Simulation summary

With r2SCAN, we obtain for Cu5ZnAl2 (space group I4/mmm, #139) a g(EF) of 0.24 per eV per atom. With r2SCAN, we obtain for Pd5CdAl4 (space group P4/mmm) a Bader partial charge averaged over Pd sites of -1.55 e, a Bader partial charge averaged over Cd sites of 0.35 e and a Bader partial charge averaged over Al sites of 1.85 e. Calculations on MnCr2Se3S (space group Cm, #8) with r2SCAN yield a computed band gap Eg of 0.85 eV. With r2SCAN, we obtain for Ta7Ru6B8 (space group P6/m) a density of states at the Fermi energy including spin-orbit interaction of 0.40 per eV per atom and a cohesion energy calculated with SO coupling of 7.31 eV per atom. Calculations on La2Ir3CuSi4 (space group P-4m2, #115) with HSE06 yield a computed band gap Eg of 0.00 eV. With r2SCAN, we obtain for ZnGaAlO4 (space group Imma) an elastic modulus c11 of 351 GPa, an elastic modulus c12 of 91.4 GPa, an elastic modulus c13 of 155 GPa, an elastic modulus c22 of 365 GPa, an elastic modulus c23 of 171 GPa and an elastic modulus c33 of 289 GPa. With r2SCAN, we obtain for Ac2GeMoO8 (space group I-4, #82) a magnitude of e²qQ/h at the Mo site of 4.78 MHz and a maximum molybdenum nuclear quadrupole resonance (NQR) frequency of 1.43 MHz. With r2SCAN, we obtain for VO(AsO4) (vanadyl arsenate) (space group Pna21, #33) a non-SOC r2SCAN band gap of 2.13 eV. With r2SCAN+rVV10, we obtain for Sn3AsTeS (space group P21/m, #11) a normalized first moment of the occupied S 3p projected density of states about EF of -3.88 eV. With r2SCAN, we obtain for Y6Pd5Sn (space group Cmmm, #65) an ε″ (interband, 3 eV) of 6.5 and an ε″ (interband, 5 eV) of 10. Calculations on URh2Si2 (space group I4/mmm) with r2SCAN yield a reflectance at 450 nm of 46 %, a reflectance at 550 nm of 53 %, a reflectance at 633 nm of 57 % and a reflectance at 650 nm of 57 %. Calculations on Zn2VO4 (space group Imma, #74) with r2SCAN+U yield an incompressibility of 182 GPa.